Calculated properties

rev-vdW-DF2 run on IrNiSi4 (R-3m), (11-20) surface, 5.9 Å film finished: electronic density of states near the Fermi level (within about 0.2 eV) = 0.507 states/eV per atom
MS0 run on Au7 Ca3 Pd2 (100) surface (C2/m), d_slab = 4.5 Å (remark: doubtful) finished: electronic density of states near the Fermi level (within about 0.2 eV) = 0.435 states/eV per atom
r2SCAN run on Hf1 Mo1 Si1 (10-10) surface (P-62m), d_slab = 18.2 Å finished: electronic density of states near the Fermi level (within about 0.2 eV) = 0.822 states/eV per atom
r2SCAN+rVV10 run on scandium monoselenide (11-20) surface (P-6m2), d_slab = 9.0 Å finished: electronic density of states near the Fermi level (within about 0.2 eV) = 0.445 states/eV per atom
MS-B86bl run on Ni1 Pt2 (001) surface (I4_1/amd), d_slab = 22.8 Å finished: electronic density of states near the Fermi level (within about 0.2 eV) = 1.578 states/eV per atom, spin polarisation in the vicinity of the Fermi level = -14.11 %, largest single-site spin moment (m_max) = 0.994 μB
LDA run on Nb2Cu, (001) film, about 9 Å thick, with V for the outermost Nb finished: electronic density of states near the Fermi level (within about 0.2 eV) = 1.398 states/eV per atom, largest single-site spin moment (m_max) = 0.001 μB
LDA run on As1 Rh1 Sr1 (001) surface (P2_13), d_slab = 9.7 Å finished: electronic density of states near the Fermi level (within about 0.2 eV) = 0.534 states/eV per atom
r2SCAN run on Mn3 Nb2 Ti1 (P4/mmm) finished: electronic density of states near the Fermi level (within about 0.2 eV) = 0.513 states/eV per atom, spin polarisation in the vicinity of the Fermi level = -45.48 %, largest single-site spin moment (m_max) = 0.419 μB
BEEF-vdW run on Mo3 Nb1 S4 Se4 (Cm), freestanding sheet, 2 layers thick finished: electronic density of states near the Fermi level (within about 0.2 eV) = 0.342 states/eV per atom
PBEsol run on Ca2 Ru1 Zn6 (0001) surface (P-3m1), d_slab = 11.6 Å finished: electronic density of states near the Fermi level (within about 0.2 eV) = 0.502 states/eV per atom
HISS+SOC run on B2 Ba1 Rh2 (101) surface (I4/mmm), d_slab = 3.7 Å (remark: doubtful) finished: electronic density of states near the Fermi level (within about 0.2 eV) = 0.509 states/eV per atom
PBEsol run on Na2Cu2CrTe4 (C2/m) finished: electronic density of states near the Fermi level (within about 0.2 eV) = 0.306 states/eV per atom, spin polarisation in the vicinity of the Fermi level = 17.07 %, shear modulus (VRH average) = 11.89 GPa, VRH Young's modulus = 32.10 GPa, largest single-site spin moment (m_max) = 3.011 μB, Hill-averaged Poisson ratio = 0.349